Computed values

| crystal | symmetry | system | method | near-Fermi-level density of states (DOS, window half-width ≈ 0.4 eV) [states/eV per atom] |
|---|---|---|---|---|
| AlGa₃N₂Sb₂ | P1 | neutral Sb-on-Ga antisite (site 6 of 6), supercell of 32 atoms | hybrid DFT (HSE06) | 0.169 |
| Heusler CuRh₂Sn | - | - | hybrid DFT (HSE06) | 0.277 |
| Ba₂Mg₁₇ | R3̄m | Sr substituting for Ba, 1 out of 4 | DFT (r2SCAN) | 0.484 |
| N₂PbTi₄Zn | P6̄m2 | Co substituting for Ti (site 2 of 2), 1 out of 16 | rVV10 | 0.631 |